First-principles data

Task: estimate the r²SCAN result for CuLiF4 (P2_1/c).
Answer: highest magnetic moment on any atom 1.16 Bohr magnetons, magnetisation μ_0M 0.00 T and min(E_non-FM) − E_FM -103 meV per magnetic atom

Task: estimate the r²SCAN+U result for Mn2HgO4 (I4_1/a).
Answer: magnetic moment 1.1 Bohr magnetons per atom

Task: estimate the r²SCAN linear response result for CoLiNaN (Pmmm).
Answer: energy width of the spin-wave dispersion from a linear-response (LR) calculation 589 meV, paramagnetic Curie temperature θ_p from linear-response theory -1164 K, spin-wave velocity (linear response) 303.3 km/s and Néel temperature in the mean-field approximation (linear response) 1474 K

Task: estimate the r²SCAN result for SnPt2Ba2 (Fdd2).
Answer: cell volume per atom 28 Å³ per atom

Task: estimate the r²SCAN result for MnCuBaO3 (C2/c).
Answer: ρ 5.46 g/cm^3, energy relative to competing phases 179 meV/atom and cohesive energy 4.95 eV atom⁻¹

Task: estimate the r²SCAN result for SnNa2Si (C2/c).
Answer: cell volume per atom 27 Å³ per atom

Task: estimate the r²SCAN result for LuGdO3 (Cm).
Answer: formation energy per atom -3.8 eV atom⁻¹

Task: estimate the r²SCAN+rVV10 result for RhSr2H5 (P4/nmm).
Answer: ρ 4.34 g/cm^3, energy relative to competing phases -9 meV/atom and cohesive energy 3.35 eV atom⁻¹
As measured, RhSr2H5 (fluorite-type metal lattice, Fm-3m) has a density of 4.2 g/cm³.

Q: What does HSE06 give for Hg3Rb2Te4 (Ibam)?
A: The theoretical E_g is 1.9 eV.

Q: What does r²SCAN give for AgCsBr2 (Cmcm)?
A: The B_0 is 19 GPa.

Task: estimate the HSE06 result for TiFr2F6 (R-3m).
Answer: magnetic moment 0.0 Bohr magnetons per atom

Task: estimate the r²SCAN result for orthorhombic yttrium nickelate perovskite.
Answer: theoretical direct gap E_g^dir 0.41 eV

Q: What does r²SCAN give for Pt3AgO6 (Cmmm) (remark: the magnetic order is undecided)?
A: The highest magnetic moment on any atom is 0.24 Bohr magnetons, the magnetisation μ_0M is 0.06 T, the magnitude of the spin polarisation of the Fermi-level density of states is 42 % and the min(E_non-FM) − E_FM is -0.9 meV per magnetic atom.

Q: What does r²SCAN give for Ir3ScB2 (P6/mmm) (spin-unpolarized)?
A: The cell volume per atom is 13 Å³ per atom.

Q: What does r²SCAN give for Li2GeO3 (lithium metagermanate) (P2_1/c)?
A: The ρ is 3.48 g/cm^3, the energy relative to competing phases is 20 meV/atom and the cohesive energy is 4.71 eV atom⁻¹.
When Li2GeO3 (orthorhombic, Cmc21) is measured, the density is 3.53 g/cm³.

Q: What does LDA give for alpha-quartz SiO2 (P3221)?
A: The ρ is 2.72 g/cm^3.
In experiments on it, the density is 2.65 g/cm³ (α-quartz (low quartz)).

Q: What does r²SCAN give for Zn3Co9Fe5La2 (R3m)?
A: The highest magnetic moment on any atom is 2.94 Bohr magnetons, the magnetisation μ_0M is 1.16 T, the magnitude of the spin polarisation of the Fermi-level density of states is 54 % and the min(E_non-FM) − E_FM is 72 meV per magnetic atom.

Q: What does PBE give for Ga2MgSiN4 (Pmn2_1)?
A: The formation energy per atom is -0.8 eV atom⁻¹.

Task: estimate the r²SCAN+rVV10 result for SnNa2Se2 (P-3m1).
Answer: ρ 4.09 g/cm^3, energy relative to competing phases 115 meV/atom and cohesive energy 3.09 eV atom⁻¹

Q: What does r²SCAN give for ZnZr5Sb3 (P6_3/mcm)?
A: The ρ is 7.80 g/cm^3, the cohesive energy is 4.99 eV atom⁻¹ and the density of states at the Fermi level is 0.42 per eV per atom.

Q: What does r²SCAN give for CoK4O2F3 (P4/nmm)?
A: The magnetic moment is 0.0 Bohr magnetons per atom.

Q: What does r²SCAN give for PbHf3 (Pm-3m)?
A: The theoretical E_g is 0.0 eV.

Q: What does r²SCAN+U give for Fe2YO4 (P2_1/m)?
A: The cell volume per atom is 13 Å³ per atom.

Task: estimate the PBE result for TiCaN2 (P2_1/c).
Answer: theoretical direct gap E_g^dir 2.51 eV